Simulation summary

Q: What does r2SCAN with semicore states give for an O atom (bonded to 1 In, 2 Ga and 1 Zn at 1.94 to 2.26 Å) in amorphous InGaZnO4 cooled from the melt at 270 K/ps (quenched structure 4, no defects) (remark: such values missed their lab check; a learned potential made the glass)?
A: The ¹⁷O quadrupolar coupling constant C_Q is -2.09 MHz.